Computed values

## one Mo atom on free-standing pristine monolayer 1H-WSe2, at 6% biaxial tension
rev-vdW-DF2 on r2SCAN+rVV10 geometries results
remark: not checked against measurements; may not be converged; a trap on the path costs more to leave; this method shows no barrier at that structure
penetration barrier through the sheet from the landing site: -0.05 eV

## the aqueous oxidation of the Ge-Si bond of Ge(SiH3)(OH)2-SiH3 (a cluster model of SiGe) by H2O2, no further explicit waters, etchant at 1 mol/L, one-step oxidation
r2SCAN-D4/SMD//B3LYP-D4 results
remark: this method missed its lab check; B3LYP-D4 and ωB97M-V disagree, so the saddle may be misplaced; a lower path may exist; ωB97M-V's barriers for Ge and SiGe are far above those from measured etch rates
effective activation Gibbs energy at 25 °C (maximum rise above the lowest preceding minimum, reactants included): 88.9 kJ/mol
log10 of the reaction rate per bond in 1/s from the Eyring equation at 25 °C with 1 M etchant: -2.8

## reaction Co(CO)* → Co* + CO* on Co/Si-terminated CoSi(100) precovered with 9.4 SiCl per nm², 1.17 nm² cell
harmonic transition-state theory on optB88-vdW//rev-vdW-DF2 results
remark: the same calculation in rev-vdW-DF2 missed its lab check on clean surfaces' barriers; the layer rearranges into a higher form than its reference, and a lower one may exist; the barrier may be too high, as the path starts above the reactants' lowest state
log10 k<sub>fwd</sub> (s⁻¹) at 200 °C: -1.9
log10 k<sub>fwd</sub> (s⁻¹) at 300 °C: 1.0
log10 k<sub>fwd</sub> (s⁻¹) at 400 °C: 3.1
log10 of the backward rate constant in site⁻¹ s⁻¹ at 300 °C and unit coverages: 4.2

## molecular N<sub>2</sub> at an interstitial site in a-In-Ga-O (In:Ga atomic ratio 3:1), Fermi level at the conduction band minimum, against N2 gas
HSE06 (relaxed in HSE06) results
remark: a learned potential made the glass; not checked against measurements; without dispersion
standard deviation of the defect formation energy over void-adjacent sites (q = 0): 0.24 eV

## CHCHCHCHCH(ads) → CHCHCHCCH(ads) + H(ads) on NiSi(010) (Ni/Si termination, b < a < c)
RPBE//rev-vdW-DF2 results
remark: not checked against measurements; the surface itself rearranges
Δ<sub>r</sub>E for separately adsorbed species: 0.02 eV

## process C<sub>2</sub>H(g) + e⁻ → C2(g) + H⁺(g) + 2e⁻, parent molecule: ethynyl radical
CCSD(T)//ωB97X-D3(BJ) results
remark: not checked against measurements
thermochemical threshold E<sub>th</sub>(0 K): 18.47 eV

## reaction WO<sub>2</sub>Br<sub>2</sub>(g) + e⁻ → WOBr<sub>2</sub>⁺(g) + O⁻(g) + e⁻
PBE0-D3(BJ)//ωB97X-D3(BJ) results
remark: not checked against measurements
thermochemical threshold E<sub>th</sub>(0 K): 13.99 eV

## clean TiN(100), reaction MoF6 → MoF5* + F* (dissociative adsorption), 1.16 nm² cell
r2SCAN+rVV10 results
remark: its electronic state is in doubt
change in zero-point energy on adsorption, before reaction: 0.00 eV

## molecular O<sub>2</sub> at an interstitial site in a-In-Zn-O (In:Zn atomic ratio 1:5), at a site beside a void where it rests at charge 0 as a triplet O2 molecule, with O bonded to no metal, and O bonded to Zn at 2.34 Å
HISS results
remark: a learned potential made the glass; not checked against measurements, and a related check on crystals missed; one site in one model; includes a lasting rearrangement of the glass
(0/−2) CTL below the CBM: 0.81 eV
(0/−1) CTL below the CBM: 1.80 eV
(−1/−2) CTL below the CBM: -0.18 eV

## gas-phase RhClBr<sub>2</sub> fragmenting into RhClBr and atomic bromine
r2SCAN-D4//ωB97X-D3(BJ) results
remark: not checked against measurements; a ground state's spin is unsure
BDE(0 K): 1.96 eV

## 3C-SiC, Au substituting for C, charge +3
PBEsol results
remark: from a small supercell, whose images affect the defect strongly
isotropic on-site force constant of Au: 16.0 eV/Å²

## bare monoclinic HfO2(-111), one impact of a neutral 25 eV He atom, incident along the normal, aimed at a point 0.1 Å from the highest Hf atom, on a line that passes 1.69 Å from O at the top and 0.10 Å from Hf 0.9 Å below the top, slab at 0 K, at the moment of the greatest force on the projectile
r2SCAN+rVV10 on r2SCAN geometries results
remark: not checked against measurements; one trajectory, not a mean
potential energy U, with U = 0 for the slab at rest and the projectile infinitely far away: 24.43 eV

## cleavage of the Si–Br bond in the SiH(SiH<sub>3</sub>)<sub>2</sub>–Br cluster model of halogen-etched silicon by OH⁻ in aqueous solution, 3 further explicit waters, etchant at 1 mol/L, direct path with no adduct
r2SCAN-D4/SMD//B3LYP-D4 results
remark: this method missed its lab check
Gibbs free energy of the reactant complex relative to the separated reactants at 25 °C: 29.7 kJ/mol
free energy of the product complex with respect to the isolated reactants at 25 °C: -91.8 kJ/mol

## H absorbed interstitially just under the Al-terminated RuAl(100) surface, the most weakly bound atom of an adsorbed layer of 9.8 H atoms/nm² (7 per cell), with the others left on the surface, most stable site 2.15 to 4.3 Å deep
BEEF-vdW on rescaled rev-vdW-DF2 geometries results
remark: the same calculation in rev-vdW-DF2 missed its lab check on pure metals
E<sub>rel</sub> with respect to H_ads: 0.76 eV

## reaction NH3* → NH2* + H* on Ru(0001) precovered with 1.3 chd per nm², 1.59 nm² cell, chd: 1,3-cyclohexadiene
r2SCAN+rVV10//rev-vdW-DF2 results
remark: the same calculation in rev-vdW-DF2 missed its lab check on clean surfaces' barriers; the search may have missed a lower arrangement of the layer
energy barrier for the surface reaction from the adsorbed initial state: 1.23 eV
reverse activation barrier from the separately adsorbed products: 1.50 eV

## α-Al<sub>2</sub>O<sub>3</sub> (space group R-3c, no. 167), Cr interstitial defect, with the pure elements as reservoirs
HSE06 results
remark: a lower state may be missing; the guest may have taken a host atom's site; a hybrid suits this metal reservoir poorly; not checked against measurements
E<sub>f</sub>(q = +4, E<sub>F</sub> = E<sub>VBM</sub>): -7.47 eV
E<sub>f</sub>(q = +3, E<sub>F</sub> = E<sub>VBM</sub>): -7.08 eV

## OH-terminated amorphous TiO<sub>2</sub> (4.1 OH nm⁻²), reaction O-[C3H9Si]* + Ti(NMe2)4 → O-Ti(NMe2)3* + [C3H9Si]NMe2 (Ti(NMe2)4 = tetrakis(dimethylamido)titanium) at a full inhibitor layer of (dimethylamino)trimethylsilane (bound by SiMe3(NMe2) + H* → SiC3H9* + C2H7N; 3.4 per nm²), less one molecule per cell,, 1.46 nm² cell
rev-vdW-DF2//r2SCAN+rVV10 results
remark: not checked against measurements; one patch of a glass that a learned potential made
energy of the transition state with respect to the separated reactants: 1.54 eV
reaction barrier from the adsorbed state: 2.26 eV
reaction energy from the separated reactants to the adsorbed products: -0.50 eV
net reaction energy with reactants and products at infinite separation: -0.33 eV

## H-covered Ge(110) surface, apart from the reacting sites, reaction SiH2CH3* → SiH* + CH4(g) (elimination from an adsorbed fragment; the group's CH3 leaves with one of its own H atoms) at two bonded surface atoms (Ge-SiH2CH3 and Ge-H), 1.36 nm² cell
transition-state theory on ωB97M-V//r2SCAN+rVV10 results
remark: not checked against measurements
log10 k (s⁻¹) for barrier crossing from the initial state of the path, 300 °C: -12.2
log10 k (s⁻¹) for barrier crossing from the initial state of the path, 400 °C: -8.3
log10 k (s⁻¹) for barrier crossing from the initial state of the path, 500 °C: -5.5

## single Rh adatom on bare wurtzite ZnO(10-10)
transition-state theory on PBEsol with r2SCAN+rVV10's prefactor results
remark: the same calculation in r2SCAN+rVV10 missed its lab check on barriers
hopping rate per path in the second easiest direction at 25 °C: 6.4e-05 s⁻¹
hopping rate per path in the second easiest direction at 100 °C: 0.14 s⁻¹
hopping rate per path in the second easiest direction at 250 °C: 840 s⁻¹
hopping rate per path in the second easiest direction at 400 °C: 110000 s⁻¹

## amorphous SiO2 with 4.1 OH per nm², N atom (in C11H24N3Zr; bonded to 2 C and Zr; N-C 1.44 to 1.45 Å, N-Zr 2.04 Å) of reacted ZrCp(NMe2)3 (turned into C11H24N3Zr (with H from the slab, on O)), coverage 0.69 per nm²
HSE06 ΔSCF on r2SCAN+rVV10 geometries results
remark: its lab check passed, but had no case like this; one small patch, and a learned potential made the glass; the surface is metastable, as it has a lower form; other products may be lower
nitrogen 1s ionisation energy referred to the adsorbate-free surface's vacuum level after calibration against a single measured line: 402.97 eV

## interstitial H near the interface of HfO2/SiO2 on Si0.5Ge0.5(001) strained to Si, 3.0 Å into the amorphous SiO2 from interface 2, the first interface of SiO2 with HfO2, bonded to 1 O at charge +1, bonded to 1 Si at charge -1, Fermi level at the VBM of Si0.5Ge0.5, against H2 molecules
HISS results
remark: one site in one model; not checked against measurements
ΔE<sub>f</sub>, charge state -1: 0.93 eV

## aqueous conversion of [Hf(C6H4O2)(OH)2(H2O)2] (distorted octahedral, singlet, ligand bound by 2 phenolic O) to [Hf(C6H5O2)(OH)3(H2O)2] (octahedral, singlet, ligand bound by 1 phenolic O, protonated at phenolic O), balanced by liquid water; ligand, in any protonation state: catecholate
r2SCAN-D4/SMD//B3LYP-D4 with no outer waters results
remark: not checked against measurements
change in standard Gibbs free energy at 25 °C: 12.4 kJ/mol

## gas-phase reaction IrBr(CO)⁻ → IrBr⁻ + CO
ωB97M-V//ωB97X-D3(BJ) results
remark: not checked against measurements; a ground state's spin is unsure
fragmentation energy at 0 K: 3.69 eV

## amorphous ternary oxide containing gallium and zinc in a mole ratio of 1 to 2, O atom (bonded to 1 Ga and 3 Zn; 3.90 Å from the defect) at interstitial H (charge -1; as H on metal; nearest metals Zn at 1.6 Å, Zn at 1.8 Å, Ga at 2.8 Å, Ga at 2.9 Å and Ga at 3.1 Å)
r2SCAN results
remark: not checked against measurements; a learned potential made the glass; usually not the lowest form at this charge; without the cell's charged background, about 0.2 eV higher per unit of positive charge; with the core hole its sign may differ
initial-state O 1s core-level binding energy shift relative to the O average in the defect-free film: 0.12 eV
O 1s binding energy shift in the initial-state approximation, relative to the same atom without the defect: -0.12 eV